Simulation summary

Rh(cyclo[CH<sub>2</sub>CH<sub>2</sub>CHCHCH<sub>2</sub>CHCHCH])Cp adsorbed on Rh(100); rev-vdW-DF2 (remark: an adsorbate's ring lies on the surface, and has nearly left its metal); shortest bond from adsorbate Rh to surface Rh 2.60 Å; shortest bond from adsorbate C to surface Rh 2.10 Å; longest C-C bond length within the adsorbate 1.54 Å; longest Rh-C bond length within the adsorbate 2.29 Å; Rh-H bond length within the adsorbate 1.90 Å; C-H bond length within the adsorbate 1.15 Å